Calculated properties

Calculations on the reaction Si2H6* → 2 SiH3* on Ru(0001) precovered with 2.5 acac per nm² (1.59 nm² cell, acac: acetylacetonate) with harmonic transition-state theory on r²SCAN+rVV10//rev-vdW-DF2 (remark: the same calculation in rev-vdW-DF2 missed its lab check on clean surfaces' barriers; an adsorbate has partly split; an adsorbed state may be short-lived; it may split as it lands) yield a log10 of the forward rate constant in s⁻¹ (200 °C) of 3.5, a log10 of the forward rate constant in s⁻¹ (300 °C) of 5.2 and a log10 of the forward rate constant in s⁻¹ (400 °C) of 6.3.
With harmonic transition-state theory on r²SCAN+rVV10//rev-vdW-DF2, we obtain for the reaction MoCp2* → Mo(Cp)* + (Cp)* on Mo(321) (remark: the same calculation in rev-vdW-DF2 missed its lab check on barriers; an adsorbate's ring lies on the surface, and has nearly left its metal; the barrier may be too low, as DFT didn't follow the whole path) a log10 of the forward rate constant in s⁻¹ (200 °C) of 10.4, a log10 of the forward rate constant in s⁻¹ (300 °C) of 10.8 and a log10 of the forward rate constant in s⁻¹ (400 °C) of 11.2.
With harmonic transition-state theory on r²SCAN+rVV10//rev-vdW-DF2, we obtain for CO loss from adsorbed Rh(hfac)(CO)$_2$, Rh(hfac)(CO)$_2$* → Rh(hfac)(CO)* + CO*, on Rh(111) at an O precoverage of 7.6 nm⁻² (1.57 nm² cell, hfac: hexafluoroacetylacetonate) (remark: the same calculation in rev-vdW-DF2 missed its lab check on clean surfaces' barriers; the layer rearranges into a higher form than its reference, and a lower one may exist; the layer has a lower arrangement that the search missed; the search may have missed a lower arrangement of the layer; the slab's lower magnetic state isn't used; may be too fast, as any rise to the separated fragments isn't counted) a log10 of the forward rate constant in s⁻¹ (200 °C) of 8.4, a log10 of the forward rate constant in s⁻¹ (300 °C) of 9.2 and a log10 of the forward rate constant in s⁻¹ (400 °C) of 9.8.
Calculations on COOH* → CO* + OH* on Ir(100) with harmonic transition-state theory on r²SCAN+rVV10//rev-vdW-DF2 (remark: the same calculation in rev-vdW-DF2 missed its lab check on barriers) yield a log10 of the forward rate constant in s⁻¹ (200 °C) of 7.6, a log10 of the forward rate constant in s⁻¹ (300 °C) of 8.7, a log10 of the forward rate constant in s⁻¹ (400 °C) of 9.4 and a log10 of the backward rate constant in s⁻¹ (300 °C, per site at unit coverages) of 0.8.
Calculations on the reaction Ru(dmbd)(CO)3* → Ru(CO)3* + dmbd* on Al-terminated RuAl(100) precovered with 16.1 H per nm² (1.61 nm² cell, dmbd: 2,3-dimethylbutadiene) with harmonic transition-state theory on RPBE//rev-vdW-DF2 (remark: DFT didn't follow the whole path; may be too fast, as any rise to the separated fragments isn't counted) yield a log10 of the forward rate constant in s⁻¹ (200 °C) of 9.5, a log10 of the forward rate constant in s⁻¹ (300 °C) of 10.0, a log10 of the forward rate constant in s⁻¹ (400 °C) of 10.4 and a log10 of the reaction probability per collision from the gas (300 °C, if the layer doesn't block it) of -8.6.